Relaxed structures from a DFT study of interstitial Ag at the S core of the 30° Shockley partial in ZnS (F-43m)

They can include metastable forms and reference structures, such as a clean host or a free molecule. Learned potentials proposed many of the starting structures, and made any amorphous part.

Carriers that the clean core traps (288 S and 288 Zn atoms, charge +2), relaxed in r2SCAN:
576
Lattice="20.4859 -18.6917 0.9476 19.2474 18.6917 -1.1336 0 0 15.2456" pbc="T T T"
Zn 12.669 9.684 -0.464
Zn 25.894 9.752 -0.53
S 12.693 12.038 -0.463
S 25.889 12.068 -0.49
S 21.547 5.831 -0.365
Zn 17.103 6.577 -0.365
Zn 23.727 6.633 -0.425
S 17.095 8.916 -0.401
S 23.707 8.954 -0.445
Zn 19.296 9.705 -0.396
S 19.313 12.041 -0.379
Zn 14.912 12.799 -0.391
Zn 21.513 12.839 -0.408
Zn 21.61 3.506 -0.279
S 21.558 15.173 -0.345
Zn 17.182 15.935 -0.305
S 24.023 -0.4 -0.071
Zn 19.618 0.387 -0.086
Zn 26.153 0.441 -0.104
Zn 13.013 0.359 0.038
S 22.008 -3.501 0.101
Zn 17.574 -2.735 0.109
Zn 24.202 -2.738 0.117
S 15.394 -3.526 0.195
S 28.753 -3.441 0.218
Zn 15.451 -5.852 0.264
Zn 28.739 -5.825 0.304
S 13.266 -6.655 0.375
Zn 11.028 -2.831 0.474
Zn 30.993 -2.776 0.538
Zn 8.842 -5.871 0.553
S 8.831 -3.555 0.629
S 35.447 -3.546 0.625
Zn 4.509 -2.713 0.733
S 11.023 -0.555 0.781
S 4.618 -0.376 0.829
S 31.183 -0.4 0.807
S 37.784 -0.415 0.755
Zn 8.946 0.414 0.818
Zn 35.614 0.379 0.801
Zn 2.438 0.41 0.897
S 35.752 2.708 0.983
S 9.291 2.714 1.149
Zn 4.826 3.526 1.068
Zn 31.471 3.601 1.112
S 31.445 5.898 1.183
Zn 7.109 6.618 1.221
Zn 29.257 0.628 1.315
S 29.255 2.874 1.346
Zn 11.556 3.397 1.433
S 11.553 5.763 1.401
Zn 27.015 6.681 1.354
S 13.774 8.903 1.449
S 27.005 8.987 1.367
Zn 24.799 12.855 1.426
S 18.235 5.821 1.547
S 24.846 5.855 1.478
Zn 13.765 6.552 1.489
Zn 20.428 6.606 1.539
S 20.407 8.936 1.508
Zn 15.983 9.682 1.502
Zn 22.6 9.731 1.467
S 16.009 12.027 1.515
S 22.605 12.059 1.491
Zn 18.217 12.815 1.53
S 16.115 2.703 1.602
S 22.729 2.717 1.637
Zn 18.306 3.491 1.632
Zn 24.881 3.54 1.556
S 18.269 15.154 1.594
Zn 20.478 15.959 1.571
S 20.724 -0.4 1.84
S 27.326 -0.383 1.828
Zn 16.375 0.384 1.843
Zn 22.892 0.394 1.818
S 14.232 -0.43 1.917
S 23.091 -15.948 2.012
S 18.685 -3.507 2.024
S 25.359 -3.485 2.04
Zn 20.874 -2.731 1.994
Zn 18.711 -15.177 2.056
S 18.766 -12.847 2.129
S 25.375 -12.827 2.099
Zn 20.971 -12.055 2.096
S 20.989 -9.719 2.122
Zn 23.193 -8.942 2.121
S 23.188 -6.6 2.093
Zn 18.75 -5.839 2.103
Zn 25.391 -5.838 2.125
Zn 14.301 -2.755 2.11
Zn 27.568 -2.75 2.087
Zn 14.41 -12.04 2.217
S 27.62 -9.723 2.178
Zn 16.587 -8.945 2.177
S 16.555 -6.618 2.171
S 29.851 -6.607 2.227
S 14.388 -9.726 2.264
Zn 29.836 -8.973 2.274
Zn 12.17 -5.943 2.307
S 12.166 -3.646 2.315
Zn 9.963 -8.954 2.393
S 9.951 -6.644 2.441
Zn 32.077 -5.882 2.386
S 32.115 -3.521 2.447
Zn 34.356 -2.773 2.533
Zn 7.769 -2.718 2.547
S 5.575 -3.511 2.628
S 7.812 -0.386 2.678
S 34.49 -0.425 2.695
Zn 32.358 0.426 2.735
Zn 38.896 0.389 2.667
S 1.346 -0.393 2.804
Zn 5.666 0.428 2.763
Zn 34.7 3.52 2.897
S 32.485 2.736 3.001
S 5.922 2.753 2.979
Zn 8.166 3.493 3.048
S 8.213 5.836 3.135
Zn 30.347 6.673 3.104
S 28.139 5.925 3.249
S 10.455 8.923 3.246
Zn 28.117 3.638 3.265
Zn 10.442 6.563 3.289
Zn 12.669 9.683 3.347
Zn 25.894 9.754 3.283
S 12.693 12.037 3.348
S 25.891 12.071 3.32
S 12.76 2.669 3.383
S 14.905 5.804 3.407
S 21.547 5.831 3.447
Zn 17.109 6.583 3.447
Zn 23.727 6.633 3.387
S 17.097 8.92 3.411
S 23.708 8.955 3.367
Zn 19.298 9.707 3.415
S 19.314 12.042 3.433
Zn 14.912 12.798 3.42
Zn 21.513 12.839 3.405
S 26.005 2.746 3.466
Zn 14.963 3.468 3.482
Zn 21.609 3.506 3.534
S 21.557 15.172 3.469
Zn 17.182 15.935 3.505
S 19.432 2.712 3.553
S 24.023 -0.401 3.738
Zn 19.615 0.387 3.739
Zn 26.153 0.441 3.705
S 11.012 -0.566 3.816
S 17.442 -0.403 3.78
Zn 13.094 0.375 3.773
Zn 21.999 -15.168 3.924
S 22.008 -3.502 3.909
Zn 17.577 -2.731 3.929
Zn 24.202 -2.738 3.927
S 19.789 -15.968 3.954
S 22.065 -12.832 3.997
Zn 17.684 -12.058 4.042
Zn 24.275 -12.052 4.007
S 24.304 -9.709 4.029
Zn 19.885 -8.946 4.029
S 19.865 -6.613 4.007
S 26.525 -6.586 4.041
Zn 22.063 -5.84 3.992
S 15.396 -3.521 4.027
S 28.752 -3.442 4.03
S 15.48 -12.851 4.109
S 17.685 -9.73 4.075
Zn 26.514 -8.942 4.076
Zn 15.45 -5.848 4.084
Zn 28.738 -5.825 4.116
Zn 13.288 -8.965 4.187
S 13.266 -6.651 4.222
Zn 11.039 -2.829 4.191
S 11.078 -9.712 4.286
Zn 30.993 -2.776 4.35
Zn 8.844 -5.867 4.357
S 8.84 -3.549 4.423
S 35.447 -3.547 4.435
Zn 4.508 -2.716 4.55
S 31.183 -0.399 4.619
S 37.785 -0.415 4.563
Zn 9.034 0.395 4.553
Zn 35.614 0.381 4.611
S 4.611 -0.38 4.671
Zn 2.433 0.41 4.726
S 35.751 2.71 4.793
Zn 4.821 3.528 4.888
Zn 31.47 3.599 4.924
S 9.313 2.697 4.954
S 31.446 5.895 4.994
Zn 7.106 6.623 5.034
Zn 29.256 0.627 5.127
S 29.254 2.872 5.158
Zn 11.569 3.398 5.237
S 11.557 5.763 5.212
Zn 27.018 6.685 5.165
S 27.01 8.993 5.178
Zn 24.805 12.861 5.237
S 24.849 5.858 5.289
Zn 13.767 6.552 5.301
S 13.774 8.903 5.261
S 20.407 8.936 5.32
Zn 15.983 9.682 5.313
Zn 22.6 9.733 5.278
S 16.008 12.027 5.326
S 22.61 12.062 5.302
Zn 18.216 12.814 5.342
S 16.103 2.699 5.416
S 22.732 2.718 5.448
Zn 18.298 3.483 5.445
Zn 24.884 3.543 5.367
S 18.232 5.816 5.36
Zn 20.426 6.605 5.351
S 18.265 15.153 5.405
Zn 20.472 15.956 5.383
S 27.324 -0.383 5.64
Zn 22.901 0.396 5.629
S 14.116 -0.413 5.748
S 20.737 -0.402 5.65
Zn 16.301 0.377 5.663
S 23.088 -15.948 5.827
S 18.694 -3.512 5.836
Zn 20.88 -2.733 5.806
Zn 18.711 -15.177 5.866
S 18.765 -12.846 5.94
S 25.373 -12.826 5.915
Zn 20.971 -12.054 5.907
S 20.988 -9.718 5.934
Zn 23.192 -8.942 5.932
S 23.187 -6.599 5.904
Zn 18.755 -5.843 5.914
Zn 25.39 -5.838 5.936
S 25.357 -3.485 5.851
Zn 27.567 -2.75 5.898
Zn 14.276 -2.74 5.922
Zn 14.412 -12.051 6.027
S 27.62 -9.719 5.99
Zn 16.592 -8.949 5.988
S 16.563 -6.625 5.981
S 29.851 -6.606 6.039
S 14.396 -9.74 6.075
Zn 29.836 -8.972 6.085
Zn 12.146 -5.859 6.122
S 12.099 -3.532 6.132
Zn 9.968 -8.942 6.204
Zn 32.077 -5.882 6.197
S 9.949 -6.628 6.252
S 32.116 -3.52 6.258
Zn 34.357 -2.773 6.344
S 5.595 -3.503 6.439
Zn 7.801 -2.726 6.356
S 7.94 -0.388 6.467
S 34.492 -0.425 6.506
Zn 32.36 0.426 6.547
Zn 38.885 0.391 6.479
S 1.33 -0.396 6.617
Zn 5.751 0.412 6.563
Zn 34.7 3.52 6.71
S 5.939 2.743 6.786
S 32.485 2.736 6.813
Zn 8.177 3.493 6.848
S 8.216 5.836 6.941
Zn 30.347 6.673 6.914
Zn 28.116 3.637 7.076
S 28.139 5.925 7.06
Zn 10.444 6.564 7.099
S 10.455 8.924 7.057
Zn 25.894 9.752 7.093
S 25.889 12.069 7.133
S 12.736 2.651 7.202
S 14.898 5.793 7.22
Zn 23.727 6.633 7.198
S 17.095 8.916 7.222
S 23.707 8.954 7.178
Zn 12.669 9.684 7.159
Zn 19.296 9.705 7.226
S 12.693 12.038 7.16
S 19.313 12.041 7.244
Zn 14.912 12.799 7.232
Zn 21.513 12.839 7.215
S 26.004 2.746 7.278
Zn 14.947 3.453 7.298
Zn 21.611 3.506 7.344
S 21.547 5.831 7.258
Zn 17.103 6.577 7.258
S 21.558 15.173 7.277
Zn 17.183 15.935 7.318
S 19.434 2.711 7.363
Zn 19.618 0.387 7.537
Zn 26.153 0.441 7.519
S 17.447 -0.407 7.561
S 24.023 -0.4 7.552
Zn 21.995 -15.166 7.737
S 22.008 -3.501 7.724
Zn 17.574 -2.735 7.732
Zn 24.202 -2.738 7.74
Zn 13.014 0.359 7.66
S 19.786 -15.967 7.765
S 22.063 -12.831 7.809
Zn 24.273 -12.048 7.819
S 24.303 -9.706 7.84
Zn 19.885 -8.946 7.842
S 19.865 -6.612 7.822
Zn 22.063 -5.84 7.805
S 15.394 -3.526 7.818
S 28.753 -3.441 7.841
S 15.48 -12.85 7.925
Zn 17.684 -12.058 7.854
S 17.685 -9.729 7.89
Zn 26.514 -8.941 7.889
S 26.525 -6.585 7.853
Zn 15.451 -5.852 7.887
Zn 28.739 -5.825 7.927
Zn 13.288 -8.968 7.983
S 13.266 -6.655 7.998
S 11.077 -9.712 8.095
Zn 11.028 -2.831 8.097
Zn 8.842 -5.871 8.176
S 35.447 -3.546 8.247
Zn 30.993 -2.776 8.161
S 8.831 -3.555 8.252
Zn 4.509 -2.712 8.356
S 11.023 -0.555 8.402
S 31.183 -0.4 8.43
S 37.784 -0.415 8.378
Zn 8.948 0.413 8.441
Zn 35.614 0.379 8.424
S 4.619 -0.376 8.451
Zn 2.438 0.41 8.52
S 35.752 2.708 8.605
Zn 4.826 3.526 8.691
Zn 31.47 3.601 8.735
S 9.291 2.715 8.772
S 31.445 5.898 8.806
Zn 7.109 6.618 8.843
Zn 29.257 0.628 8.938
S 29.255 2.874 8.969
S 11.553 5.763 9.024
Zn 27.015 6.681 8.977
S 27.005 8.987 8.989
Zn 24.799 12.855 9.049
Zn 11.556 3.398 9.056
S 24.846 5.855 9.101
Zn 13.765 6.552 9.112
S 13.774 8.903 9.072
S 20.407 8.936 9.131
Zn 15.983 9.682 9.124
Zn 22.6 9.731 9.089
S 16.009 12.027 9.137
S 22.605 12.059 9.114
S 16.115 2.703 9.225
Zn 24.881 3.54 9.179
S 18.235 5.821 9.17
Zn 20.428 6.606 9.161
Zn 18.217 12.815 9.153
S 18.269 15.154 9.217
Zn 20.478 15.959 9.194
S 22.729 2.717 9.26
Zn 18.306 3.491 9.254
Zn 22.892 0.394 9.441
S 14.232 -0.43 9.539
S 20.724 -0.4 9.463
S 27.326 -0.383 9.451
Zn 16.375 0.384 9.466
S 23.091 -15.948 9.635
S 18.685 -3.507 9.647
Zn 20.874 -2.731 9.617
Zn 18.711 -15.177 9.679
S 25.375 -12.827 9.722
Zn 20.971 -12.055 9.719
S 20.989 -9.719 9.745
Zn 23.193 -8.942 9.744
S 23.188 -6.6 9.716
Zn 18.75 -5.839 9.726
Zn 25.391 -5.838 9.748
S 25.359 -3.485 9.663
Zn 14.3 -2.755 9.733
Zn 27.568 -2.75 9.709
S 18.766 -12.847 9.752
Zn 14.41 -12.04 9.839
S 27.62 -9.723 9.801
Zn 16.587 -8.945 9.8
S 16.555 -6.618 9.794
S 14.388 -9.726 9.887
Zn 29.836 -8.973 9.897
S 29.851 -6.607 9.85
Zn 12.17 -5.943 9.93
S 12.166 -3.647 9.938
Zn 9.963 -8.955 10.015
Zn 32.077 -5.882 10.008
S 9.951 -6.644 10.064
S 32.115 -3.521 10.069
Zn 34.356 -2.773 10.155
Zn 7.769 -2.718 10.171
S 5.575 -3.511 10.251
S 7.812 -0.386 10.301
S 34.49 -0.425 10.318
Zn 38.896 0.389 10.289
S 1.346 -0.393 10.426
Zn 5.666 0.428 10.386
Zn 32.358 0.426 10.358
Zn 34.7 3.52 10.52
S 32.485 2.736 10.624
S 5.922 2.753 10.602
Zn 8.166 3.493 10.671
Zn 30.347 6.673 10.727
S 8.213 5.836 10.758
Zn 28.117 3.637 10.888
S 28.139 5.925 10.871
Zn 10.442 6.563 10.911
S 10.455 8.923 10.869
Zn 25.894 9.753 10.906
S 25.891 12.07 10.943
S 12.76 2.669 11.006
S 14.904 5.804 11.03
Zn 23.727 6.633 11.01
S 17.097 8.92 11.034
S 23.708 8.955 10.99
Zn 12.669 9.683 10.97
Zn 19.298 9.707 11.038
S 12.693 12.037 10.971
Zn 14.912 12.798 11.043
Zn 21.513 12.839 11.027
S 26.005 2.746 11.089
Zn 14.963 3.468 11.104
S 21.547 5.831 11.07
Zn 17.109 6.583 11.069
S 19.314 12.042 11.056
S 21.557 15.172 11.092
Zn 17.183 15.935 11.128
S 19.432 2.712 11.176
Zn 21.609 3.506 11.157
Zn 26.153 0.441 11.328
S 11.011 -0.566 11.442
S 17.442 -0.403 11.403
S 24.023 -0.401 11.36
Zn 13.093 0.375 11.395
Zn 19.615 0.387 11.362
Zn 21.999 -15.168 11.547
S 22.008 -3.502 11.532
S 19.789 -15.968 11.577
S 22.065 -12.832 11.62
Zn 24.275 -12.052 11.63
S 19.865 -6.613 11.63
Zn 22.063 -5.84 11.615
S 15.396 -3.521 11.649
Zn 17.577 -2.731 11.552
Zn 24.202 -2.738 11.55
S 15.48 -12.851 11.732
Zn 17.684 -12.058 11.665
S 17.685 -9.73 11.698
S 24.304 -9.709 11.652
Zn 19.885 -8.946 11.652
Zn 26.514 -8.942 11.699
S 26.525 -6.586 11.664
Zn 15.45 -5.848 11.707
Zn 28.738 -5.825 11.739
S 28.752 -3.442 11.652
Zn 13.288 -8.966 11.81
S 13.266 -6.652 11.844
Zn 11.038 -2.83 11.814
S 11.078 -9.712 11.909
Zn 8.844 -5.867 11.98
S 8.84 -3.55 12.046
Zn 30.993 -2.776 11.973
S 35.447 -3.547 12.058
Zn 4.508 -2.716 12.173
S 31.183 -0.399 12.242
S 37.785 -0.415 12.186
Zn 9.034 0.396 12.177
Zn 35.614 0.381 12.233
S 4.61 -0.38 12.294
Zn 2.433 0.41 12.348
S 35.751 2.71 12.416
Zn 4.821 3.528 12.511
Zn 31.47 3.599 12.547
S 9.313 2.697 12.577
S 31.446 5.895 12.617
Zn 29.256 0.627 12.75
Zn 7.106 6.623 12.656
S 29.254 2.872 12.781
S 11.556 5.762 12.835
Zn 27.018 6.685 12.788
S 27.01 8.992 12.8
Zn 11.569 3.398 12.86
S 24.849 5.858 12.912
Zn 13.767 6.552 12.924
S 13.774 8.903 12.884
S 20.407 8.936 12.943
Zn 15.983 9.682 12.936
Zn 22.6 9.733 12.901
S 16.008 12.027 12.949
S 22.61 12.062 12.925
Zn 24.805 12.861 12.86
S 16.102 2.699 13.039
Zn 24.884 3.543 12.99
S 18.232 5.816 12.982
Zn 20.426 6.605 12.973
Zn 18.216 12.814 12.965
S 18.265 15.153 13.028
Zn 20.472 15.957 13.006
S 22.732 2.718 13.07
Zn 18.298 3.483 13.068
S 20.737 -0.402 13.273
S 27.324 -0.383 13.263
Zn 16.3 0.377 13.286
Zn 22.901 0.396 13.252
Zn 20.88 -2.733 13.429
S 14.115 -0.413 13.371
S 23.088 -15.948 13.45
Zn 18.711 -15.177 13.489
S 25.373 -12.826 13.537
Zn 20.971 -12.054 13.53
S 23.187 -6.599 13.527
Zn 18.755 -5.843 13.536
S 18.694 -3.512 13.458
S 25.357 -3.485 13.474
Zn 27.567 -2.75 13.521
Zn 14.276 -2.74 13.544
S 18.765 -12.846 13.563
S 20.988 -9.718 13.556
S 27.62 -9.719 13.613
Zn 16.592 -8.949 13.611
Zn 23.192 -8.942 13.555
S 16.563 -6.625 13.603
Zn 25.39 -5.838 13.559
Zn 14.412 -12.051 13.65
S 14.396 -9.74 13.697
Zn 29.836 -8.972 13.708
S 29.851 -6.606 13.661
Zn 12.146 -5.86 13.745
Zn 9.968 -8.942 13.827
Zn 32.077 -5.882 13.82
S 12.099 -3.532 13.755
S 9.949 -6.628 13.875
S 32.116 -3.52 13.881
Zn 34.357 -2.773 13.967
Zn 7.801 -2.727 13.979
S 5.594 -3.503 14.062
S 7.94 -0.389 14.089
S 34.492 -0.425 14.129
Zn 38.885 0.391 14.102
S 1.33 -0.396 14.24
Zn 5.751 0.412 14.186
Zn 32.36 0.426 14.17
Zn 34.7 3.52 14.333
S 5.939 2.743 14.409
S 32.485 2.736 14.436
Zn 8.177 3.493 14.471
Zn 30.347 6.673 14.537
S 8.215 5.836 14.564
Zn 28.116 3.637 14.699
S 28.139 5.925 14.682
Zn 10.444 6.564 14.722
S 10.455 8.924 14.68
S 12.736 2.65 14.825
S 14.898 5.792 14.842
S 26.004 2.746 14.901
Zn 14.947 3.452 14.921
S 19.434 2.711 14.986
S 17.447 -0.407 15.184
S 19.786 -15.967 15.388
Zn 21.995 -15.166 15.36
S 22.063 -12.831 15.431
Zn 24.273 -12.048 15.442
S 19.865 -6.612 15.445
Zn 22.063 -5.84 15.428
S 15.48 -12.85 15.547
Zn 17.684 -12.058 15.477
S 17.685 -9.729 15.512
S 24.303 -9.706 15.463
Zn 19.885 -8.946 15.465
Zn 26.514 -8.941 15.511
S 26.525 -6.585 15.476
Zn 13.288 -8.968 15.606
S 11.077 -9.712 15.718
